Simulation summary

CHO₂⁻ binding to [Ga(H₂O)₆]³⁺ in water (giving [Ga(CHO₂)(H₂O)₅]²⁺ + H₂O), ligand, in any protonation state: formate
functional: r²SCAN-D4/SMD//B3LYP-D4 with no outer waters
remark: the same calculation in ωB97M-V/SMD missed its lab check; the method's mean absolute error on like measurements is 8.8 log units
base-10 logarithm of the binding constant K at 25 °C: 13.2

amorphous oxide of In and Ga in the atomic ratio 3:1, O atom (neighbours In at 2.06 Å (which has 5 O), In at 2.07 Å (6 O), In at 2.10 Å (6 O)), melt-quench model no. 4, without defects, 1 eV smearing, energy calibration from the experimental ZnO peak position
functional: LAK with a full core hole on r²SCAN geometries
remark: such values missed their lab check; a learned potential made the glass
photon energy at which the O K-edge absorption cross section first reaches 0.25 Mb: 531.38 eV
centre of gravity of the oxygen K-edge X-ray absorption spectrum over 528–548 eV: 538.22 eV
energy of the 1st of 2 peaks in the oxygen K-edge X-ray absorption spectrum: 533.3 eV
energy of the 2nd of 2 peaks in the O K-edge XANES: 538.6 eV

H₂ adsorbed on the Ru(0001) surface with 1.9 preadsorbed acetylacetonate ligands per nm², 1.59 nm² cell, acac: acetylacetonate
functional: rev-vdW-DF2
remark: an adsorbed state may be short-lived
nearest surface Ru distance from adsorbate H: 1.74 Å
d(H–H) in the adsorbate: 0.92 Å

the reaction Al(CH3)2Cl* → Al(CH3)2* + Cl* on Al/Ni-terminated NiAl(110) precovered with 12.8 Al per nm², 0.94 nm² cell
functional: harmonic transition-state theory on r²SCAN+rVV10//rev-vdW-DF2
remark: the same calculation in rev-vdW-DF2 missed its lab check on clean surfaces' barriers; may be too fast, as any rise to the separated fragments isn't counted; further bonds break past the saddle
log10 of the forward rate constant in s⁻¹ at 200 °C: 8.8
log10 of the forward rate constant in s⁻¹ at 300 °C: 9.4
log10 of the forward rate constant in s⁻¹ at 400 °C: 9.9
log10 of the reaction probability per incident gas molecule at 300 °C: 0.0

Cd + W system (two neutral atoms in free space), lowest-energy spin-unrestricted solution found
functional: scalar-relativistic r²SCAN
⟨S²⟩ at 2.6 Å: 12.02

amorphous oxide of Ga and Zn in the atomic ratio 1:2, O atom (neighbours Zn at 1.93 Å (which has 3 O), Zn at 2.04 Å (4 O), Zn at 2.07 Å (4 O), Zn at 2.11 Å (4 O); 2.14 Å from the defect) at an O vacancy (charge +1; the missing O was bonded to 4 Zn; nearest metals Zn at 1.8 Å, Zn at 2.2 Å, Zn at 2.2 Å, Zn at 2.5 Å and Zn at 3.3 Å)
functional: r2SCAN
remark: a learned potential made the glass; it may ionize in a larger cell; this form is never the stable one in HSE06
s-orbital spin population in the atom's PAW sphere: 0.010 electrons
p-projected spin density integrated over the atomic PAW sphere: 0.044 electrons

the reaction Al(hfac)* → Al* + hfac* on Ir(111), hfac: hexafluoroacetylacetonate
functional: rev-vdW-DF2
Al-O bond length in the transition state (breaking bond): 2.68 Å
magnitude of the TS imaginary frequency with the slab atoms held fixed: 116 cm-1
net Bader charge of the adsorbate at the transition state: 0.20 e
ZPE(TS) − ZPE(reactant state): -0.04 eV

monoclinic HfO₂, H interstitial neighboring a La substitutional on Hf, total spin moment of 1 μB in the +1 charge state and 0 μB in the 0 charge state, with a metastable structure in the 0 charge state
functional: HISS
remark: such values missed their lab check
emission FWHM at 0 K for electron capture in charge state +1: 0.64 eV